DFT results

Within r²SCAN, an interstitial sodium atom (Naᵢ) in ordered Ga₀.₈₇₅Al₀.₁₂₅As (space group F4̄3m, No. 216) (ordered phase of the alloy) is found to have a Bader charge on Na for defect charge state q = +1 of 0.80 e.